Calculated properties

w-AlN:Sc with Sc at 50% of cation sites, filling adjacent (0001) cation layers successively, Al24Sc24N48 periodic cell, no epitaxial constraint, relaxed lattice by DFT (r2SCAN) => static k value perpendicular to the c-axis at fixed strain 10.52, κ_33 (static, fixed strain) 11.78
B4 zinc oxide, substitutional platinum impurity at the zinc site, charge +2, spin 1, about C3v symmetry, nucleus: O with 4 Zn at 1.94 to 1.98 Å, 4.97 Å from the atom with the most spin, mean of 6 alike by hybrid DFT (HSE06) (remark: the ground state is unsure) => isotropic ¹⁷O hyperfine constant A_iso -1.46 MHz, anisotropic ¹⁷O hyperfine coupling constant b (A∥ = a + 2b) -0.82 MHz, C_Q(¹⁷O) -0.38 MHz, electric field gradient asymmetry parameter 0.27, site spin magnetisation (Voronoi-cell integration) 0.009 electrons, p-projected spin magnetization within the atom's PAW sphere 0.008 electrons